Calculated properties

Si adatom on the Si/Ta-terminated (101) surface of CuAl$_{2}$-type Ta$_{2}$Si, ideal cut, lowest-energy termination by r2SCAN + transition-state theory with r2SCAN vibrations (remark: this method missed its lab check on pure metals' adatoms; this ideal face wouldn't be stable in equilibrium; the path runs obliquely to this direction) => log10[D$_{d}$ (cm²/s)] across [$\bar{1}$$\bar{1}$1] at T = 300 °C -21.0
Pd adatom on the Pd/Si-terminated (10$\bar{1}$0) surface of Fe$_{2}$P-type Pd$_{2}$Si, ideal cut, lowest-energy termination by r2SCAN + transition-state theory with r2SCAN vibrations (remark: this method missed its lab check on pure metals' adatoms; the vibrations may not be converged with the k-points; the crystal distorts easily, so it may depend on the cell; may be far off, as the crystal is nearly unstable) => lg D$_{defect}$ (D in cm²/s, 300 °C, along [001]) -9.5, log10 of the mass-transfer surface diffusivity δ$_{s}$·D$_{s}$ in cm^3/s along [001] at 100 °C, stoichiometric composition -24.2, log10 of the mass-transfer surface diffusivity δ$_{s}$·D$_{s}$ in cm^3/s along [001] at 300 °C, stoichiometric composition -19.8, log10 of the mass-transfer surface diffusivity δ$_{s}$·D$_{s}$ in cm^3/s along [001] at 400 °C, stoichiometric composition -18.6
Sc adatom on the Sc/Si-terminated (001) surface of CrB-type ScSi, ideal cut by r2SCAN + transition-state theory with r2SCAN vibrations (remark: this method missed its lab check on pure metals' adatoms; may include the magnetism of the slab's underside; uses lower magnetic states in which it wasn't relaxed) => lg D$_{defect}$ (D in cm²/s, 300 °C, along [100]) -13.0, log10 of the mass-transfer surface diffusivity δ$_{s}$·D$_{s}$ in cm^3/s along [100] at 100 °C, stoichiometric composition -47.7, log10 of the mass-transfer surface diffusivity δ$_{s}$·D$_{s}$ in cm^3/s along [100] at 300 °C, stoichiometric composition -34.3, log10 of the mass-transfer surface diffusivity δ$_{s}$·D$_{s}$ in cm^3/s along [100] at 400 °C, stoichiometric composition -30.6
vacancy V_Ti on Si-terminated TiSi$_{2}$(111) (Strukturbericht C54), ideal cut, with a the shortest axis and c the longest by r2SCAN + transition-state theory with r2SCAN vibrations (remark: this method missed its lab check on pure metals' adatoms; a lower path may exist; uses lower magnetic states in which it wasn't relaxed; another, rearranged cut of this plane is lower) => log10[D$_{d}$ (cm²/s)] across [$\bar{1}$10] at T = 300 °C -27.7, decimal logarithm of the thickness-weighted surface mass diffusivity δD in cm³/s at 100 °C, across [$\bar{1}$10], in the stoichiometric crystal -64.2, decimal logarithm of the thickness-weighted surface mass diffusivity δD in cm³/s at 300 °C, across [$\bar{1}$10], in the stoichiometric crystal -44.7, decimal logarithm of the thickness-weighted surface mass diffusivity δD in cm³/s at 400 °C, across [$\bar{1}$10], in the stoichiometric crystal -39.3
Ni adatom on Al/Ni-terminated D513 Ni2Al3(01-11), ideal cut, lowest-energy termination by RPBE + transition-state theory with r2SCAN vibrations (remark: the same calculation in r2SCAN missed its lab check on pure metals' adatoms; a lower form of the defect may exist; this ideal face wouldn't be stable in equilibrium) => log10[D$_{d}$ (cm²/s)] across [100] at T = 300 °C -15.2, decimal logarithm of the thickness-weighted surface mass diffusivity δD in cm³/s at 100 °C, across [100], in the stoichiometric crystal -45.4, decimal logarithm of the thickness-weighted surface mass diffusivity δD in cm³/s at 300 °C, across [100], in the stoichiometric crystal -32.6, decimal logarithm of the thickness-weighted surface mass diffusivity δD in cm³/s at 400 °C, across [100], in the stoichiometric crystal -29.0
Ni$_{5}$Al$_{3}$ [Cmmm], nickel vacancy defect, with the a axis shorter than b by r2SCAN + transition-state theory with r2SCAN vibrations (remark: this method missed its lab check on diffusion in compounds) => log10 D$_{d}$ ∥ c (defect diffusivity in cm²/s, T = 300 °C) -18.5
TaSi$_{2}$ [P6$_{2}$22], interstitial silicon by r2SCAN + transition-state theory with r2SCAN vibrations (remark: this method missed its lab check on diffusion in compounds) => log10 D$_{d}$ ∥ c (defect diffusivity in cm²/s, T = 300 °C) -6.4
Al$_{4}$Ca [I4/mmm], substitutional Ca on the Al sublattice paired with a single Al vacancy by RPBE + transition-state theory with r2SCAN vibrations (remark: the same calculation in r2SCAN missed its lab check on diffusion in compounds) => log10 D$_{d}$ ∥ c (defect diffusivity in cm²/s, T = 300 °C) -17.7
RhAl [Pm$\bar{3}$m], V_RhV_Al by PBEsol + transition-state theory with r2SCAN vibrations (remark: the same calculation in r2SCAN missed its lab check on diffusion in compounds) => log10 D$_{d}$ (D$_{d}$ in cm²/s, diffusivity of the defect itself, T = 300 °C) -18.7
nickel monovacancy on the mixed aluminum–nickel termination of CsCl-type NiAl(110), ideal cut by RPBE + transition-state theory with r2SCAN vibrations (remark: the same calculation in r2SCAN missed its lab check on pure metals' adatoms) => lg D$_{defect}$ (D in cm²/s, 300 °C, along [001]) -17.3, log10 of the mass-transfer surface diffusivity δ$_{s}$·D$_{s}$ in cm^3/s along [001] at 100 °C, stoichiometric composition -43.4, log10 of the mass-transfer surface diffusivity δ$_{s}$·D$_{s}$ in cm^3/s along [001] at 300 °C, stoichiometric composition -31.4, log10 of the mass-transfer surface diffusivity δ$_{s}$·D$_{s}$ in cm^3/s along [001] at 400 °C, stoichiometric composition -28.0
Nb_ads on Si-terminated C40-NbSi$_{2}$(10$\bar{1}$1), top atoms shifted to the lowest form found in the cut's own cell by RPBE + transition-state theory with r2SCAN vibrations (remark: the same calculation in r2SCAN missed its lab check on pure metals' adatoms; its lowest form is Nb on Si's site plus Si adatom; a lower path may exist; this form of the face wouldn't be stable in equilibrium) => lg D$_{defect}$ (D in cm²/s, 300 °C, along [010]) -14.6, log10 of the mass-transfer surface diffusivity δ$_{s}$·D$_{s}$ in cm^3/s along [010] at 100 °C, stoichiometric composition -42.9, log10 of the mass-transfer surface diffusivity δ$_{s}$·D$_{s}$ in cm^3/s along [010] at 300 °C, stoichiometric composition -31.9, log10 of the mass-transfer surface diffusivity δ$_{s}$·D$_{s}$ in cm^3/s along [010] at 400 °C, stoichiometric composition -28.8
Al3Sc [Pm-3m], Sc on Al's site paired with one Al vacancy by r2SCAN + transition-state theory with r2SCAN vibrations (remark: this method missed its lab check on diffusion in compounds) => log10 D$_{d}$ (D$_{d}$ in cm²/s, diffusivity of the defect itself, T = 300 °C) -12.9
PtAl [P2$_{1}$3], platinum vacancy defect by RPBE + transition-state theory with r2SCAN vibrations (remark: the same calculation in r2SCAN missed its lab check on diffusion in compounds) => log10 D$_{d}$ (D$_{d}$ in cm²/s, diffusivity of the defect itself, T = 300 °C) -19.2
Al$_{8}$Mo$_{3}$ [C2/m], V_AlV_Mo, cell with β = 101° by RPBE + transition-state theory with r2SCAN vibrations (remark: the same calculation in r2SCAN missed its lab check on diffusion in compounds; a lower path may exist; uses lower magnetic states in which it wasn't relaxed; the path runs obliquely to this direction) => base-10 logarithm of the a-axis defect diffusivity in cm²/s at 300 °C -31.3
OsSi [Pm$\bar{3}$m], interstitial osmium by r2SCAN + transition-state theory with r2SCAN vibrations (remark: this method missed its lab check on diffusion in compounds; a lower path may exist; uses lower magnetic states in which it wasn't relaxed) => log10 D$_{d}$ (D$_{d}$ in cm²/s, diffusivity of the defect itself, T = 300 °C) -9.0
AuAl$_{2}$ [Fm$\bar{3}$m], substitutional Al on the Au sublattice paired with a single Au vacancy by RPBE + transition-state theory with r2SCAN vibrations (remark: the same calculation in r2SCAN missed its lab check on diffusion in compounds) => log10 D$_{d}$ (D$_{d}$ in cm²/s, diffusivity of the defect itself, T = 300 °C) -12.9
Cu$_{2}$Al$_{3}$ [P$\bar{3}$m1], V_CuV_Al by RPBE + transition-state theory with r2SCAN vibrations (remark: the same calculation in r2SCAN missed its lab check on diffusion in compounds; its lowest form is 2 × Cu vacancy plus Cu on Al's site; a lower path may exist) => log10 D$_{defect}$ (cm²/s) at 300 °C, in-plane (⊥ c) -9.3
Ni$_{3}$Si [Pm$\bar{3}$m], substitutional Si on the Ni sublattice paired with a single Ni vacancy by PBEsol + transition-state theory with r2SCAN vibrations (remark: the same calculation in r2SCAN missed its lab check on diffusion in compounds) => log10 D$_{d}$ (D$_{d}$ in cm²/s, diffusivity of the defect itself, T = 300 °C) -11.6
Si-site vacancy at the Rh/Si-terminated (100) facet of RhSi (B20), ideal cut, lowest-energy termination by PBEsol + transition-state theory with r2SCAN vibrations (remark: the same calculation in r2SCAN missed its lab check on pure metals' adatoms) => common logarithm of the diffusion constant of an individual defect in cm² s⁻¹ at 300 °C along the slower of two perpendicular surface axes -17.5, log10 of the surface mass-transport diffusion coefficient times surface layer thickness (δD_s, cm³/s) at 100 °C, slower of two perpendicular in-plane axes, stoichiometric crystal -47.0, log10 of the surface mass-transport diffusion coefficient times surface layer thickness (δD_s, cm³/s) at 300 °C, slower of two perpendicular in-plane axes, stoichiometric crystal -34.0, log10 of the surface mass-transport diffusion coefficient times surface layer thickness (δD_s, cm³/s) at 400 °C, slower of two perpendicular in-plane axes, stoichiometric crystal -30.4
Al adatom on the Al/Ru-terminated (110) surface of Os$_{2}$Al$_{3}$-type Ru$_{2}$Al$_{3}$, ideal cut by RPBE + transition-state theory with r2SCAN vibrations (remark: the same calculation in r2SCAN missed its lab check on pure metals' adatoms; a lower path may exist; this ideal face wouldn't be stable in equilibrium; uses lower magnetic states in which it wasn't relaxed) => log10[D$_{d}$ (cm²/s)] across [$\bar{1}$10] at T = 300 °C -20.1
Al$_{3}$Zr [I4/mmm], substitutional Al on the Zr sublattice paired with a single Zr vacancy, D023 structure by r2SCAN + transition-state theory with r2SCAN vibrations (remark: this method missed its lab check on diffusion in compounds; a lower path may exist) => log10 D$_{defect}$ (cm²/s) at 300 °C, in-plane (⊥ c) -31.4
the Si adatom on Si-terminated MnP-type IrSi(011), ideal cut, lowest-energy termination by r2SCAN + transition-state theory with r2SCAN vibrations (remark: this method missed its lab check on pure metals' adatoms; the perfect crystal would probably distort at 0 K; the crystal distorts easily, so it may depend on the cell) => log10[D$_{d}$ (cm²/s)] across [100] at T = 300 °C -7.1
Ru [P6$_{3}$/mmc], Ru divacancy by PBEsol + transition-state theory with r2SCAN vibrations (remark: the same calculation in r2SCAN missed its lab check on diffusion in compounds, but not in pure metals) => log10 D$_{d}$ ∥ c (defect diffusivity in cm²/s, T = 300 °C) -13.8
ZrSi [Cmcm], interstitial zirconium by PBEsol + transition-state theory with r2SCAN vibrations (remark: the same calculation in r2SCAN missed its lab check on diffusion in compounds; its lowest form is Zr on Si's site plus Si interstitial; a lower path may exist) => log10 D$_{d}$ ∥ c (defect diffusivity in cm²/s, T = 300 °C) -11.5
Ni adatom on Ni-terminated δ-Ni2Si(100), ideal cut, lowest-energy termination by PBEsol + transition-state theory with r2SCAN vibrations (remark: the same calculation in r2SCAN missed its lab check on pure metals' adatoms; a lower path may exist) => log10[D$_{d}$ (cm²/s)] across [010] at T = 300 °C -13.7, decimal logarithm of the thickness-weighted surface mass diffusivity δD in cm³/s at 100 °C, across [010], in the stoichiometric crystal -34.2, decimal logarithm of the thickness-weighted surface mass diffusivity δD in cm³/s at 300 °C, across [010], in the stoichiometric crystal -25.5, decimal logarithm of the thickness-weighted surface mass diffusivity δD in cm³/s at 400 °C, across [010], in the stoichiometric crystal -23.1
CuAl [C2/m], Al on Cu's site paired with one Cu vacancy, cell with β = 125° by RPBE + transition-state theory with r2SCAN vibrations (remark: the same calculation in r2SCAN missed its lab check on diffusion in compounds; a lower path may exist; the path runs obliquely to this direction) => log10 D$_{d}$ ∥ c (defect diffusivity in cm²/s, T = 300 °C) -13.1
CoSi$_{2}$ [Fm$\bar{3}$m], substitutional Si on the Co sublattice paired with a single Co vacancy by RPBE + transition-state theory with r2SCAN vibrations (remark: the same calculation in r2SCAN missed its lab check on diffusion in compounds; the vibrations may not be converged with the k-points) => log10 D$_{d}$ (D$_{d}$ in cm²/s, diffusivity of the defect itself, T = 300 °C) -18.9
IrAl [Pm$\bar{3}$m], substitutional Ir on the Al sublattice paired with a single Al vacancy by r2SCAN + transition-state theory with r2SCAN vibrations (remark: this method missed its lab check on diffusion in compounds; an unusually small prefactor, for which the harmonic approximation is untested) => log10 D$_{d}$ (D$_{d}$ in cm²/s, diffusivity of the defect itself, T = 300 °C) -18.9
LuSi [Cmcm], interstitial Si by PBEsol + transition-state theory with r2SCAN vibrations (remark: the same calculation in r2SCAN missed its lab check on diffusion in compounds) => lg D of the migrating defect in the [010] direction (b axis), D in cm² s⁻¹, 300 °C -15.1
the Li adatom on Al/Li-terminated L12 Al3Li(111), top atoms shifted to the lowest form found in the cut's own cell by PBEsol + transition-state theory with r2SCAN vibrations (remark: the same calculation in r2SCAN missed its lab check on pure metals' adatoms; this form of the face wouldn't be stable in equilibrium) => log10[D$_{d}$ (cm²/s)] across [10$\bar{1}$] at T = 300 °C -4.2
Al5Mo [R-3c], Al vacancy by RPBE + transition-state theory with r2SCAN vibrations (remark: the same calculation in r2SCAN missed its lab check on diffusion in compounds) => log10 D$_{d}$ ∥ c (defect diffusivity in cm²/s, T = 300 °C) -7.4
Ni adatom on Ni/Si-terminated fluorite NiSi2(110), ideal cut by PBEsol + transition-state theory with r2SCAN vibrations (remark: the same calculation in r2SCAN missed its lab check on pure metals' adatoms; a lower path may exist; this ideal face wouldn't be stable in equilibrium) => log10[D$_{d}$ (cm²/s)] across [$\bar{1}$10] at T = 300 °C -16.4